Calculated properties

With r2SCAN, we obtain for a monoclinic Ag2 Hg1 Se1 Si1 Te3(010) slab in Cm, monoclinic (13.1 Å film) an ionization energy of 5.6 eV.